Calculations on a (1 1 0) slab of CoNiSi (Pnma, no. 62) (5.9 Å thick film) with vdW-DF-cx yield a density of electronic states g(E) within roughly 0.2 eV on either side of the Fermi level of 1.045 states/eV per atom, a spin polarization near the Fermi level of -40.47 % and a largest single-site spin moment (m_max) of 1.145 μ_B.
Calculations on a (11-20) slab of CaCuZnAl (R3m, no. 160) (4.2 Å thick film) with r2SCAN+D3(BJ) yield a density of electronic states g(E) within roughly 0.2 eV on either side of the Fermi level of 0.656 states/eV per atom.
With vdW-DF-cx, we obtain for a (1 0 0) slab of LuCo2Ge2 (I4/mmm, no. 139) (7.7 Å thick film) a density of electronic states g(E) within roughly 0.2 eV on either side of the Fermi level of 0.812 states/eV per atom.
Calculations on Cu4GaTe5 (R3m) with r2SCAN+SOC yield a density of electronic states g(E) within roughly 0.2 eV on either side of the Fermi level of 0.535 states/eV per atom.